bismuth antimonide (space group Pm-3m) | PBE+D3 (remark: doubtful: it includes the strain energy of another functional's geometry) | alloy formation energy referenced to the Im-3m phases of antimony and bismuth -2.842 meV/atom
BiSb3 (space group Fm-3m) | PET-OMat-S (machine-learned potential) (remark: doubtful: the cell and its end members may not have kept one structure) | alloy formation energy referenced to the Im-3m phases of antimony and bismuth 6.860 meV/atom